Computed values

optB86b-vdW run on parallel bilayer of Sb2Te3 in AbCaB AbCaB stacking, bottom-up stacking notation, uppercase anions (remark: not checked against measurements; sensitive to the choice of valence shells) finished: energy relative to AbCaB CaBcA stacking = 47.77 meV per unit cell, vdW gap d_vdW (atomic plane to atomic plane) = 3.057 Å